Computed values

When the reaction Rh(acac)(CO)2* → Rh(CO)2* + acac* on Rh(111) precovered with 10.2 O per nm² (1.57 nm² cell, acac: acetylacetonate) is calculated with harmonic transition-state theory on optB88-vdW//rev-vdW-DF2 (remark: the same calculation in rev-vdW-DF2 missed its lab check on clean surfaces' barriers; a lower path may have been missed; may be too fast, as any rise to the separated fragments isn't counted), the log10 of the forward rate constant in s⁻¹ (200 °C) is 4.5, the log10 of the forward rate constant in s⁻¹ (300 °C) is 6.0 and the log10 of the forward rate constant in s⁻¹ (400 °C) is 7.1.
When *Mo(CH2CHCH2) → *Mo(CH2CCH2) + *H over Mo(111) is calculated with harmonic transition-state theory on optB88-vdW//rev-vdW-DF2 (remark: the same calculation in rev-vdW-DF2 missed its lab check on barriers), the log10 of the forward rate constant in s⁻¹ (200 °C) is 4.9, the log10 of the forward rate constant in s⁻¹ (300 °C) is 6.2, the log10 of the forward rate constant in s⁻¹ (400 °C) is 7.2 and the log10 of the backward rate constant in s⁻¹ (300 °C, per site at unit coverages) is 5.4.
We ran harmonic transition-state theory on r2SCAN+rVV10//rev-vdW-DF2 on the step N2H4* + O* → NH2NH* + OH* on Ru(0001) with a preadsorbed O coverage of 11.8 nm⁻² (1.02 nm² cell) (remark: the same calculation in rev-vdW-DF2 missed its lab check on clean surfaces' barriers; the barrier may be too low, as DFT didn't follow the whole path) and found that its log10 of the forward rate constant in s⁻¹ (200 °C, per site at unit coverages) is 4.1, its log10 of the forward rate constant in s⁻¹ (300 °C, per site at unit coverages) is 5.6, its log10 of the forward rate constant in s⁻¹ (400 °C, per site at unit coverages) is 6.7 and its log10 of the backward rate constant in s⁻¹ (300 °C, per site at unit coverages) is 2.9.
When the reaction CFO* → CF* + O* on Ir(211) is calculated with harmonic transition-state theory on RPBE//rev-vdW-DF2, the log10 of the forward rate constant in s⁻¹ (200 °C) is -8.2, the log10 of the forward rate constant in s⁻¹ (300 °C) is -4.6, the log10 of the forward rate constant in s⁻¹ (400 °C) is -2.1 and the log10 of the backward rate constant in s⁻¹ (300 °C, per site at unit coverages) is -4.1.